{"formula": "elementary step (CH3)3CNH2(ads) → CH3C(CH2)(CH3)NH2(ads) + H(ads) on Mo(110) at a toluene precoverage of 1.1 nm⁻²", "case": "in-plane cell area 1.75 nm²", "xc": "rev-vdW-DF2", "remark": "this method missed its lab check on clean surfaces' barriers", "reaction barrier measured from the adsorbed reactant [eV]": 0.67}
{"formula": "gaseous MoHCl2", "case": "name: dichlorohydridomolybdenum", "xc": "G0W0@ωB97X-D3(BJ)//ωB97X-D3(BJ)", "remark": "not checked against measurements", "vertical ionization energy from occupied level 13 (counted from the HOMO, degenerate levels as one) [eV]": 24.8}
{"formula": "amorphous ternary oxide containing indium and zinc in a mole ratio of 1 to 1", "case": "O atom (bonded to 1 In and 2 Zn; 3.08 Å from the defect) at an O vacancy holding one H (charge +1; as H on metal; the missing O was bonded to 1 In and 3 Zn; nearest metals In at 1.8 Å, Zn at 2.1 Å, Zn at 2.3 Å, Zn at 3.1 Å and Zn at 3.3 Å)", "xc": "r2SCAN", "remark": "such values missed their lab check; a learned potential made the glass; includes a lasting rearrangement of the glass", "C_Q (e²qQ/h) of ¹⁷O [MHz]": 2.75, "EFG asymmetry parameter η": 0.47}
{"formula": "clean InAs(110)", "case": "neutral Bi atom on As's site, 1.57 nm² cell", "xc": "r2SCAN+rVV10", "top-layer Bi Bader charge [e]": -0.28, "Bader charge of Bi in the second atomic layer [e]": -0.48, "q(Bi) from Bader partitioning, layer 3 [e]": -0.51, "net Bader charge on the Bi atom, fourth atomic layer [e]": -0.49, "Bader charge of the Bi atom in the sixth atomic layer [e]": -0.50}
{"formula": "amorphous 2:3:1 indium-gallium-zinc oxide", "case": "O atom (bonded to 1 In, 1 Ga and 2 Zn at 1.88 to 2.11 Å), melt-quench model no. 7, without defects", "xc": "r2SCAN", "remark": "such values missed their lab check; a learned potential made the glass", "C_Q (e²qQ/h) of ¹⁷O [MHz]": -1.38, "EFG asymmetry parameter η": 0.85}
{"formula": "TS of the oxidative addition RhH(CO)3(g) + CH3OH(g) → RhH2(CH3O)(CO)3(g)", "case": "via the spin-singlet route", "xc": "ωB97X-D3(BJ)", "imaginary frequency magnitude [cm-1]": 1228, "q_Hirshfeld (first reactant fragment) [e]": 0.21}
{"formula": "zincblende GaAs", "sg": "#216", "case": "Te–H defect pair (Te_As–H_i), ground-state configuration in each charge state", "xc": "r2SCAN", "lowest principal elastic dipole moment at charge 0 (positive sign: defect expands the lattice) [eV]": 6.9, "middle principal value of the elastic dipole tensor P_ij at q = 0 (positive = expands the crystal) [eV]": 6.9, "elastic dipole tensor, max. principal value (q = 0, > 0 for expansion) [eV]": 7.5}
{"formula": "the gas-phase dissociative electron attachment e⁻ + SeH(hmds) → Se(hmds) + H⁻", "case": "hmds: bis(trimethylsilyl)amido", "xc": "PBE0-D3(BJ)//ωB97X-D3(BJ)", "remark": "not checked against measurements", "thermochemical threshold at 0 K [eV]": 2.14}
{"formula": "Nb4N3", "sg": "I4/mmm", "case": "Ag migration by the vacancy mechanism, on Nb's site, paired with a vacancy of Nb, rich limits set by the pure elements or spontaneous vacancies, ignoring other compounds", "xc": "optB86b-vdW on r2SCAN geometries", "remark": "the same calculation in r2SCAN missed its lab check; diffusion in real samples may be far faster", "Nb-rich activation energy for diffusion via equilibrium vacancies [eV]": 5.20, "N-rich activation energy for diffusion via equilibrium vacancies [eV]": 3.19}
{"formula": "an extra O atom in amorphous W39Si23N38", "case": "mean over cells, without zero-point energy", "xc": "PBEsol on rescaled r2SCAN geometries", "remark": "not checked against measurements; a most stable site has a host atom moved to another place, and a lower one may have been missed; a site's energy may be too low, if the glass itself settled; a cell of the glass isn't fully settled; a learned potential made the glass", "solution energy per atom at the most stable site relative to triplet O2 gas [eV]": -3.73}
{"formula": "α-cristobalite SiO2(101) slab terminated by 2.4 Me3SiO and 2.4 OH groups per nm² of surface", "case": "C atom (in C10H10Ni; bonded to H, 2 C and Ni; one of 8 alike) of reacted NiCp2 (turned into C11H13Ni (with CH3 from the slab, on Si)), adsorbate coverage of 0.61 per nm²", "xc": "r2SCAN+rVV10", "remark": "one of several forms of this termination; other products may be lower", "bond length d(C-H) [Å]": 1.08, "smallest bonded C–C distance [Å]": 1.42, "longest C-C bond distance [Å]": 1.43, "bond length d(C-Ni) [Å]": 2.07, "Δz above the uppermost heavy atom of the adsorbate-free surface [Å]": -0.4}
{"formula": "Al_i in amorphous Hf2Si2O5N2", "case": "+1 charge state, average over supercells", "xc": "r2SCAN+rVV10 on r2SCAN geometries", "remark": "not checked against measurements; a learned potential made the glass; a lower path may be missing; charge or spin leaves the guest in some cells", "E_m for migration 10 Å away from the lowest-energy site [eV]": 3.71}
{"formula": "zincite (ZnO)", "case": "substitutional P on the O site (PO), N↑ − N↓ equivalent to 1 μB at q = +6 and 0 μB at q = +5", "xc": "r2SCAN", "remark": "it has rearranged away from the named sites; the same atoms are lower as another defect; an unsure charge correction; one charge would lose its carrier to a band; from an extrapolated curve; such values missed their lab check", "Franck–Condon shift d_FC in charge state +6, from the geometry of charge state +5 [eV]": 0.86}
{"formula": "amorphous 1:3:2 indium-gallium-zinc oxide", "case": "O atom (bonded to 1 In and 2 Ga; 2.81 Å from the defect) at interstitial H (charge +1; as a hydroxyl; nearest metals Ga at 2.4 Å, In at 2.5 Å, In at 2.5 Å, Zn at 2.7 Å and Ga at 2.9 Å)", "xc": "HSE06 on r2SCAN geometries", "remark": "such values missed their lab check; a learned potential made the glass", "C_Q (e²qQ/h) of ¹⁷O [MHz]": 3.56}
{"formula": "cleavage by aqueous H3PO4 of the P–O bond in the PSG cluster model PO(OH)2-OPO(OH)2", "case": "plus 3 explicit H2O, etchant conc. 1 M, proceeding associatively", "xc": "ωB97M-V/C-PCM//B3LYP-D4", "remark": "this method missed its lab check", "Gibbs free energy barrier at 25 °C (largest rise from the reactants or any preceding minimum) [kJ mol⁻¹]": 101.9, "per-bond log10 TST rate (rate in s⁻¹) for 1 M etchant at T = 25 °C": -5.1}
{"formula": "GaN", "sg": "#186", "case": "nickel interstitial at an a-type edge dislocation threading along [0001], Burgers vector 1/3⟨11-20⟩, line along [0001], glide plane (1-100), core structure: 8 ring, one defect per 10.4 Å of line", "xc": "r2SCAN", "remark": "this method missed its lab check in Si; the clean core has a lower form, which was corrected for; the core shifts or is rebuilt, so it depends on the defects' spacing; an electronic state is unsure", "defect–dislocation binding energy for q = +1, positive for attraction [eV]": 4.75, "defect–dislocation binding energy for q = 0, positive for attraction [eV]": 5.03}